DFT results

Na2MgSiTe4 in I-4
functional: hybrid DFT (HSE06)
computed band gap: 2.63 eV

KBaHfWO5N in Imm2
functional: DFT (r2SCAN)
density: 7.65 g/cm³
energy above competing phases: 39 meV/atom
cohesive energy: 6.31 eV/atom

dysprosium yttrium sulfide DyY3S6 in P21/m
functional: r2SCAN+rVV10
shear modulus: 43 GPa
Young's modulus: 112 GPa

Ag2Te2Se in R-3m
functional: RPBE
remark: +0.05 eV and −0.02 eV on other faces
adsorption energy of H by RPBE: -0.55 eV